Calculated properties

r2SCAN+rVV10 gives the reaction HfCl4 → HfCl3* + Cl* at a full inhibitor layer of p-toluidine (bound by toluidine → C7H8N* + ½ H2; 4.0 per nm²) on bare Cu(111) slab (simulation cell cross-section 1.48 nm²) (remark: the inhibitors move aside, over an unknown barrier) a Bader net atomic charge of the reacting Cu at the saddle point of 0.11 e, a Bader net atomic charge of the reacting Hf at the saddle point of 2.33 e and a Bader net atomic charge of the reacting Cl at the saddle point of -0.60 e.